monoclinic Ga5In3S2Se6 [No. 6], neutral antisite indium on the gallium sublattice (In_Ga) (site 2 of 5), 32-atom host supercell / r2SCAN+D3(BJ) / mean outward shift of the defect site's first shell of neighbours 0.139 Å / largest shift of a host atom 0.194 Å
orthorhombic Br4KPdRb [No. 47], iodine-for-bromine substitution (I_Br), 1 of 16 replaced / rev-vdW-DF2 (remark: doubtful: it includes the strain energy of another functional's geometry) / substitution energy 0.37 eV
monoclinic Fe2Pd5Pt2 (010) [No. 12], 3.8 Å thin film / MACE-MPA-0 (machine-learned potential) / surface energy 1.59 J/m²
SrPdAgAs2 [P4/nmm] / PET-OMat-S (machine-learned potential) / volume 21.5 Å³ per atom
tetragonal SbY2 (100) [No. 129], 4.4 Å thin film / r2SCAN+SOC / computed band gap 0.00 eV
tetragonal AlB2Mg2Rh5 [No. 127], nickel-for-rhodium substitution (Ni_Rh) (4-fold site), 5% Ni doping / HSE03 (remark: doubtful: differences from other cells or methods may come from unequal k-meshes, smearings or other settings) / density of states within about 0.4 eV of the Fermi level 0.225 states/eV per atom
tetragonal Cu5Pt4 (001) [No. 139], 3.8 Å thin film / GAM / work function 4.96 eV
monoclinic Cu2HfPd5 [No. 12], neutral vacancy on the hafnium sublattice (V_Hf), 32-atom host supercell / PBEsol / density of states within about 0.4 eV of the Fermi level 0.771 states/eV per atom